| Crystal | System | Functional | Remark | C-H bond length in the transition state (breaking bond) [Å] | Magnitude of the TS imaginary frequency with the slab atoms held fixed [1/cm] | net charge on the adsorbate at the saddle point (Bader partitioning) [e] | Zero-point energy correction to the forward activation energy [eV] |
|---|---|---|---|---|---|---|---|
| reaction Ru(C6H6)(chd)* → Ru(cyclo[CH2CHCHCHCHCH])(C6H6)* + H* on Ru(10-15) precovered with 5.9 NH per nm² | 1.69 nm² cell, chd: 1,3-cyclohexadiene | rev-vdW-DF2 | the barrier may be far too high, as the path may not begin at the reactant's lowest pose; the layer rearranges into a higher form than its reference, and a lower one may exist; the search may have missed a lower arrangement of the layer; DFT didn't follow the whole path | 1.11 | 91 | -0.57 | -0.07 |